First-principles data

| crystal | case | theory | remark | log₁₀ of the net reaction rate per surface site (s⁻¹) at 250 °C, side reactions ignored | log₁₀ of the net reaction rate per surface site (s⁻¹) at 400 °C, side reactions ignored | log₁₀ of the net reaction rate per surface site (s⁻¹) at 550 °C, side reactions ignored |
|---|---|---|---|---|---|---|
| a-SiO₂ (4.1 OH/nm²) | reaction O-[C4H12NSi]* + MoO2Br2 → O-MoOBr2(O[C4H12NSi])* at a full inhibitor layer of bis(dimethylamino)dimethylsilane (bound by SiMe2(NMe2)2 + H* → SiC4H12N* + C2H7N; 2.1 per nm²), in-plane cell area 1.45 nm², pressure of the gas 10 Pa | transition-state theory on rev-vdW-DF2//r2SCAN+rVV10 | not checked against measurements; one patch of a glass that a learned potential made; the product can fall back, so it assumes a further step that takes 1 s; the slab has a lower form; with estimated vibrations | -13.2 | -13.4 | -13.6 |